With HSE06 hybrid DFT, we obtain for a Mn substitutional on B (MnB) in zinc blende BN (charge +1, spin 1/2, about D2d symmetry, nucleus: B with 4 N at 1.54 to 1.57 Å, 2.61 Å from the atom with the most spin, mean of 4 alike) a quadrupole coupling eQVzz/h of ¹¹B of 0.53 MHz, a field-gradient asymmetry η of 0.69, a net spin on the atom (in its Voronoi cell) of 0.011 electrons, a net s spin on the atom (in its PAW sphere) of 0.003 electrons and a net p spin on the atom (in its PAW sphere) of 0.008 electrons.